Simulation summary

Calculations on KNaCdSe$_2$ (potassium sodium cadmium selenide) (I$\bar{4}$m2) with DFT (PBEsol) (remark: doubtful) yield an orientationally averaged electronic relative permittivity ε$_r$,∞ of 5.701 and a long-wavelength index of refraction (isotropic average) of 2.388.
With DFT (r2SCAN), we obtain for ordered AlSi$_{0.25}$Ge$_{0.75}$P (Cm) (+2% biaxial strain in the (001) plane, other dimensions held) (remark: doubtful) an orientationally averaged electronic relative permittivity ε$_r$,∞ of 9.775 and a long-wavelength index of refraction (isotropic average) of 3.127.
Calculations on CaMg$_2$In$_2$N$_4$ (calcium magnesium indium nitride) (Cm) with AK13 yield an orientationally averaged electronic relative permittivity ε$_r$,∞ of 6.283 and a long-wavelength index of refraction (isotropic average) of 2.506.
With DFT (PBEsol), we obtain for YIn$_2$GaN$_4$ (yttrium indium gallium nitride) (P3m1) (remark: doubtful) an orientationally averaged electronic relative permittivity ε$_r$,∞ of 7.768, a lattice thermal conductivity at 300 K, averaged over x, y and z of 29.74 W/(m K), a lattice thermal conductivity perpendicular to the c axis at 300 K of 35.95 W/(m K), a κ$_L$,c(300 K) of 17.32 W/(m K), a direction-averaged lattice contribution to the thermal conductivity at 300 K with every element isotopically pure of 30.07 W/(m K) and a long-wavelength index of refraction (isotropic average) of 2.787.
With r2SCAN+D3(BJ)-ATM, we obtain for Rb$_2$MgCl$_4$ (rubidium magnesium chloride) (I4/mmm) an orientationally averaged electronic relative permittivity ε$_r$,∞ of 2.503, a long-wavelength index of refraction (isotropic average) of 1.582 and a Δn (n$_e$ − n$_o$) of -0.010.
Calculations on NaTlO2 (R3m) with DFT (PBEsol) (remark: doubtful) yield an orientationally averaged electronic relative permittivity ε$_r$,∞ of 5.147 and a long-wavelength index of refraction (isotropic average) of 2.269.
Calculations on KTlCl4 (I41/a) with DFT (PBEsol) yield an orientationally averaged electronic relative permittivity ε$_r$,∞ of 3.118 and a long-wavelength index of refraction (isotropic average) of 1.766.
With DFT (PBEsol), we obtain for ZnScAsO (P4/nmm) (remark: doubtful) an orientationally averaged electronic relative permittivity ε$_r$,∞ of 13.36 and a long-wavelength index of refraction (isotropic average) of 3.655.
With DFT (r2SCAN), we obtain for zinc-blende AlP (F$\bar{4}$3m) an orientationally averaged electronic relative permittivity ε$_r$,∞ of 7.325, a lattice thermal conductivity at 300 K, averaged over x, y and z of 104.6 W/(m K), a direction-averaged lattice contribution to the thermal conductivity at 300 K with every element isotopically pure of 104.6 W/(m K), a long-wavelength index of refraction (isotropic average) of 2.707 and a Δn (n$_e$ − n$_o$) of 0.000. Experiment gives it an electronic permittivity of 7.6 (cubic), a thermal conductivity of 92 W/(m K) (sphalerite, 300 K) and a refractive index of 2.85 (at 630 nm).
Calculations on CdPbAgNaCl$_6$ (R3) with SOGGA yield an orientationally averaged electronic relative permittivity ε$_r$,∞ of 3.885, a long-wavelength index of refraction (isotropic average) of 1.971 and a Δn (n$_e$ − n$_o$) of -0.007.
Calculations on SnCaBa$_2$Se$_2$S$_2$ (P2/m) with DFT (PBEsol) yield an orientationally averaged electronic relative permittivity ε$_r$,∞ of 7.077 and a long-wavelength index of refraction (isotropic average) of 2.660.
With DFT (PBEsol), we obtain for CsNbBr$_6$ (cesium niobium bromide) (R$\bar{3}$m) (on the lattice of CsNbCl6) (remark: doubtful) an orientationally averaged electronic relative permittivity ε$_r$,∞ of 6.477 and a long-wavelength index of refraction (isotropic average) of 2.545.
With DFT (r2SCAN), we obtain for Na2InGaSe4 (I-4) an orientationally averaged electronic relative permittivity ε$_r$,∞ of 4.899, a long-wavelength index of refraction (isotropic average) of 2.213 and a Δn (n$_e$ − n$_o$) of 0.027.
Calculations on Zn$_5$HgS$_3$Se$_3$ (P3m1) with DFT (PBEsol) (remark: doubtful) yield an orientationally averaged electronic relative permittivity ε$_r$,∞ of 7.540, a lattice thermal conductivity at 300 K, averaged over x, y and z of 3.545 W/(m K), a lattice thermal conductivity perpendicular to the c axis at 300 K of 4.600 W/(m K), a κ$_L$,c(300 K) of 1.436 W/(m K), a direction-averaged lattice contribution to the thermal conductivity at 300 K with every element isotopically pure of 3.654 W/(m K) and a long-wavelength index of refraction (isotropic average) of 2.746.
Calculations on CaCdZn$_2$Te$_4$ (calcium cadmium zinc telluride) (R3m) with DFT (PBEsol) (remark: doubtful) yield an orientationally averaged electronic relative permittivity ε$_r$,∞ of 7.868 and a long-wavelength index of refraction (isotropic average) of 2.805.
With SG4, we obtain for ordered Cd$_{0.25}$Zn$_{0.75}$WO$_4$ (P2) (+2% biaxial strain in the (100) plane) an orientationally averaged electronic relative permittivity ε$_r$,∞ of 5.096 and a long-wavelength index of refraction (isotropic average) of 2.257.
With DFT (PBEsol), we obtain for ordered In$_{0.5}$Ga$_{0.5}$P (Cmmm) (remark: doubtful) an orientationally averaged electronic relative permittivity ε$_r$,∞ of 10.26 and a long-wavelength index of refraction (isotropic average) of 3.203.
Calculations on Tl2ZrF6 (P-3m1) with DFT (PBEsol) yield an orientationally averaged electronic relative permittivity ε$_r$,∞ of 3.074, a long-wavelength index of refraction (isotropic average) of 1.753 and a Δn (n$_e$ − n$_o$) of -0.039.
Calculations on LaSF (P6$_3$/mmc) with DFT (r2SCAN) yield an orientationally averaged electronic relative permittivity ε$_r$,∞ of 5.210, a long-wavelength index of refraction (isotropic average) of 2.283 and a Δn (n$_e$ − n$_o$) of 0.050. Experiment gives LaSF (tetragonal, PbFCl type, P4/nmm) a refractive index of 2.06 (least principal value, immersion).
Calculations on KCl (potassium chloride) (Cmcm) with r2SCAN+D4 yield an orientationally averaged electronic relative permittivity ε$_r$,∞ of 1.976 and a long-wavelength index of refraction (isotropic average) of 1.405. In experiments on KCl (Fm-3m), the electronic permittivity is 2.19 and the refractive index is 1.472 (at 3800 nm).
With DFT (PBEsol), we obtain for NiAs-type MgSe (P63/mmc) an orientationally averaged electronic relative permittivity ε$_r$,∞ of 6.763, a long-wavelength index of refraction (isotropic average) of 2.601 and a Δn (n$_e$ − n$_o$) of 0.001. As measured, MgSe (phase not stated) has a refractive index of 2.44 (at 589 nm). As measured, MgSe (rock-salt, Fm-3m) has an electronic permittivity of 5.95.
With DFT (PBEsol), we obtain for LiIrS$_2$ (lithium iridium sulfide) (P3m1) (remark: doubtful) an orientationally averaged electronic relative permittivity ε$_r$,∞ of 9.927 and a long-wavelength index of refraction (isotropic average) of 3.151.
Calculations on BiCsSeS (Cm) with DFT (PBEsol) (remark: doubtful) yield an orientationally averaged electronic relative permittivity ε$_r$,∞ of 8.570 and a long-wavelength index of refraction (isotropic average) of 2.928.
Calculations on ordered Mg$_{0.5}$Cd$_{0.25}$Hg$_{0.25}$S$_{0.5}$Se$_{0.5}$ (Pmm2) (+1.5% biaxial strain in the (010) plane) with DFT (PBEsol) (remark: doubtful) yield an orientationally averaged electronic relative permittivity ε$_r$,∞ of 6.302 and a long-wavelength index of refraction (isotropic average) of 2.510.
Calculations on Al$_2$Ga$_3$InP$_2$As$_4$ (P1) with DFT (PBEsol) (remark: doubtful) yield an orientationally averaged electronic relative permittivity ε$_r$,∞ of 11.44 and a long-wavelength index of refraction (isotropic average) of 3.383.
With DFT (PBEsol), we obtain for Li$_2$MgBr$_4$ (lithium magnesium bromide) (Cmmm) an orientationally averaged electronic relative permittivity ε$_r$,∞ of 3.476 and a long-wavelength index of refraction (isotropic average) of 1.864.
Calculations on La$_2$LiC$_3$O$_9$F (P$\bar{6}$m2) with DFT (PBEsol) yield an orientationally averaged electronic relative permittivity ε$_r$,∞ of 3.254, a long-wavelength index of refraction (isotropic average) of 1.804 and a Δn (n$_e$ − n$_o$) of -0.188.
With DFT (PBEsol), we obtain for TiSiC$_2$ (R3m) (+2% biaxial strain in the (0001) plane, other dimensions held) (remark: doubtful) an orientationally averaged electronic relative permittivity ε$_r$,∞ of 13.98 and a long-wavelength index of refraction (isotropic average) of 3.739.
With EV93, we obtain for ordered Cs$_{1.5}$Rb$_{0.5}$AuBi (Pm) (remark: doubtful) an orientationally averaged electronic relative permittivity ε$_r$,∞ of 7.490 and a long-wavelength index of refraction (isotropic average) of 2.737.
With DFT (r2SCAN), we obtain for BaO (barium oxide) (F$\bar{4}$3m) an orientationally averaged electronic relative permittivity ε$_r$,∞ of 3.542, a long-wavelength index of refraction (isotropic average) of 1.882 and a Δn (n$_e$ − n$_o$) of 0.000. When BaO (Fm-3m) is measured, the electronic permittivity is 4 (298 K). When BaO (rock-salt, Fm-3m) is measured, the refractive index is 1.98 (at 589 nm).
Calculations on BaPBiO$_6$ (P312) (on the lattice of BaVBiO6) with DFT (r2SCAN) (remark: doubtful) yield an orientationally averaged electronic relative permittivity ε$_r$,∞ of 4.488 and a long-wavelength index of refraction (isotropic average) of 2.118.
Calculations on AgCuMg$_2$Cs$_2$Se$_4$ (C2/m) with HLE16 yield an orientationally averaged electronic relative permittivity ε$_r$,∞ of 3.521 and a long-wavelength index of refraction (isotropic average) of 1.877.